Formula  Symmetry  Theory  RbCdYBr<sub>6</sub>–RbCdYCl<sub>6</sub> mixing energy (P312 endmembers as reference) [meV per atom]
RbCdYBr<sub>3</sub>Cl<sub>3</sub>  P1, no. 1  r2SCAN0  -1.305